{"formula": "Cs2TaCl4I2", "sg": "I4/mmm", "xc": "LDA", "volume [Å³/atom]": 31}